{"compound": "Sr4Mn3O10", "space_group": "Cmce", "method": "HSE06", "calculated band-gap energy [eV]": 3.79}
{"compound": "SnGaBa2S5", "space_group": "#36", "method": "r2SCAN+rVV10", "calculated band-gap energy [eV]": 0.00}